At the SevenNet-0 (machine-learned potential) level, Ga2Al2SnO8 in C2/m shows a volume of 11.3 A^3/atom.

According to HSEsol, lanthanum copper oxysulfide (LaCuOS) in P4/nmm (-3% [110] uniaxial strain) has a calculated lowest direct bandgap of 2.807 eV. When unstrained LaCuOS (ZrCuSiAs type, P4/nmm) is measured, the band gap is 3.1 eV (direct).

According to LDA, chalcopyrite BeSnAs2 in I-42d (-0.5% [110] uniaxial strain) has a calculated band gap of 0.56 eV.

At the RPBE+D3 level, a sheet of Sb3GaSe4Te2 shows a calculated band gap of 0.47 eV.